Calculated properties

## amorphous oxide of In and Zn in the atomic ratio 5:1, O atom (bonded to 4 In; 3.45 Å from the defect) at an O vacancy holding two H (charge 0; as two H on metals; the missing O was bonded to 3 In; nearest metals In at 2.0 Å, In at 2.3 Å, In at 2.5 Å, Zn at 2.9 Å and In at 3.4 Å)
LAK on r²SCAN geometries results
remark: such values missed their lab check; a learned potential made the glass
NQCC C_Q for ¹⁷O: 1.65 MHz

## ligand-exchange pathway from Ta(CH3O)5 + Si2H6 to TaH(CH3O)4 + CH3OSiH2SiH3 in the gas phase
PBE0-D3(BJ)//ωB97X-D3(BJ) results
remark: not checked against measurements
enthalpy of reaction at 298 K: 49.4 kJ mol⁻¹

## interstitial O atom near the interface of Al2SiO5 with GaN(0001), 0.4 Å into the amorphous Al2SiO5 from interface 2, the N face, (000-1), of GaN against Al2SiO5, bonded to 1 H + 1 N at charge 0, bonded to 2 Al at charge -2
HSE results
remark: one site in one model; the defect moves or rebonds away from this site
net spin moment of the cell at charge 0: 0.00 μB
shortest bond distance from the O atom, to a neighbouring H, charge state 0: 0.983 Å
IAO-based partial atomic charge on O at total charge 0: -0.45 e

## alpha-quartz GeO2 [P3121], Ru migration by the interstitial mechanism, path: the lowest for long-range travel along one line, charge +1
r²SCAN results
remark: the supercell may bias an open shell's anisotropy; not checked against measurements
E_m(ΔV/V_0 = -1.5%, hydrostatic strain): 0.243 eV
E_m(ΔV/V_0 = +1.5%, hydrostatic strain): 0.188 eV
migration energy at -2% biaxial strain in the (001) plane: 0.301 eV
migration energy at +2% biaxial strain in the (001) plane: 0.125 eV
minimum hopping barrier among orientations at ε = -1% under uniaxial stress σ ∥ [100]: 0.263 eV
minimum hopping barrier among orientations at ε = +1% under uniaxial stress σ ∥ [100]: 0.192 eV

## α-Al2O3(0001) hydroxylated to 15.3 bridging OH/nm², reaction O-H* + InMe2(dmp) → O-InMe(dmp)* + CH4 (first ligand exchange; dmp = 3-dimethylaminopropyl), cell area 1.37 nm²
rev-vdW-DF2//r²SCAN+rVV10 results
remark: not checked against measurements
reaction energy with reactants and products at infinite separation: -1.18 eV
reaction energy from separated reactants to separated products at the most favorable site found: -1.23 eV
reaction energy ΔE from non-interacting reactants to adsorbed products, desorption not included: -1.40 eV
E_des of the gas-phase product: 0.22 eV

## amorphous oxide of Ga and Zn in the atomic ratio 1:1, O atom (bonded to 3 Zn; 3.25 Å from the defect) at an O vacancy holding one H (charge -1; as H on metal; the missing O was bonded to 1 Ga and 2 Zn; nearest metals Ga at 1.7 Å, Zn at 2.0 Å, Zn at 2.3 Å, Zn at 2.8 Å and Ga at 3.6 Å)
LAK on r²SCAN geometries results
remark: such values missed their lab check; a learned potential made the glass; it may ionize in a larger cell; metals trap two of the electrons
NQCC C_Q for ¹⁷O: 4.77 MHz

## the gas-phase ligand exchange Ni(CH2CHCH2)Cp + SiF4 → NiCpF + SiF3CH2CHCH2
PW6B95-D3(BJ)//ωB97X-D3(BJ) results
remark: not checked against measurements
enthalpy of the activated complex at 298 K relative to the separated-reactant asymptote (triplet route, elementary step 1 of 2): 91.3 kJ mol⁻¹

## zinc blende AlSb, Zr(Al) defect, defect charge +1, concentration 1e20 cm⁻³, carrier-phonon scattering not included
r²SCAN + T-matrix and Boltzmann transport results
remark: this method missed its lab check on dopants that give free carriers; the defect's scattering is probably a little low
average phonon-defect scattering rate at 0.5 THz: 0.20 ns⁻¹
average phonon-defect scattering rate at 1 THz: 5.4 ns⁻¹
average phonon-defect scattering rate at 1.5 THz: 140 ns⁻¹
average phonon-defect scattering rate at 2 THz: 84 ns⁻¹
average phonon-defect scattering rate at 3 THz: 51 ns⁻¹

## ordered Ga0.125Al0.875N [Cm, #8], bismuth substituting for aluminum, ordered compound, not a random alloy, Wyckoff site 4b, 4 × N at d_avg = 1.89 Å
HSE results
maximum stable charge state, q_max: 2 e
minimum stable charge state: -2 e

## amorphous oxide of In and Ga in the atomic ratio 2:1, O atom (bonded to 1 In and 2 Ga; 3.28 Å from the defect) at interstitial H (charge -1; as H on metal; nearest metals In at 1.9 Å, In at 2.3 Å, Ga at 3.0 Å, Ga at 3.1 Å and In at 3.2 Å)
HSE06 on r²SCAN geometries results
remark: such values missed their lab check; a learned potential made the glass; usually not the lowest form at this charge
NQCC C_Q for ¹⁷O: 6.11 MHz

## surface reaction CHCCH_ads → CHC_ads + CH_ads at the Hf/N-terminated (100) surface of HfN
harmonic transition-state theory on rev-vdW-DF2 results
remark: this method missed its lab check on barriers; the saddle is mainly another motion than the bond's breaking
log₁₀ of the forward rate constant k_f (s⁻¹) at 200 °C: -11.4
log₁₀ of the forward rate constant k_f (s⁻¹) at 300 °C: -7.1
log₁₀ of the forward rate constant k_f (s⁻¹) at 400 °C: -4.1
300 °C reverse rate constant per site at unit coverages, log10(k/s⁻¹): 4.5

## Cu [Fm-3m, #225], atomic bromine adsorbed on the (111) surface, Br adsorbed in the fcc site at the terrace center, coordinated to 3 terrace Cu atoms, on unreconstructed stepped (557) with 12.4 Å terraces and close-packed, square-microfacet A steps, one Br every 7.6 Å along the step direction
GGA-PBEsol results
Δz above the unrelaxed top layer of the terrace: 1.96 Å
d_min(Br-Cu): 2.46 Å

## RuTi [Pm-3m, #221], vacancy-mediated gold diffusion, Ru sublattice, paired with V_Ru, rich limits at the elemental references or the onset of spontaneous vacancy formation, other compounds not considered
PBEsol on r²SCAN geometries results
remark: the same calculation in r2SCAN missed its lab check; an upper bound; diffusion in real samples may be far faster
activation energy of diffusion with equilibrium vacancies, Ru-rich: 6.50 eV
activation energy of diffusion with equilibrium vacancies, Ti-rich: 5.00 eV

## polar Pca2₁ Hf0.25Zr0.75O2 containing Mg on 3.12% of cation sites together with compensating O-site vacancies on 1.56% of O sites, zero stress, one Zr24Hf7MgO63 special quasirandom structure (SQS)
GGA-PBEsol results
remark: not checked against measurements
cell length a: 5.241 Å
unit-cell edge b: 5.041 Å
unit-cell parameter c: 5.075 Å

## Si-O bond breaking by H3PO4(aq) in SiO2 modeled as a Si(OH)F2-OSiH3 cluster, 3 added explicit waters, c(etchant) = 1 mol/L, along the associative path
LC-ωPBE-D3(BJ)/SMD//B3LYP-D4 results
remark: this method missed its lab check
Gibbs free energy of the first intermediate (adduct) relative to the separated reactants at 25 °C: 19.9 kJ mol⁻¹
Gibbs energy ΔG of the post-reactive complex relative to the reactants at infinite separation (25 °C): 26.0 kJ mol⁻¹

## rhombohedral BaO3Ti, Sr(Ti) defect, growth conditions chosen to minimise the dopant's formation energy, chemical potentials of -5.06 eV (Sr) and -8.9 eV (Ti) referenced to the elements
r²SCAN with HSE06 band edges results
remark: not checked against measurements
defect formation energy of the 0 charge state for E_F at the valence band edge: 3.39 eV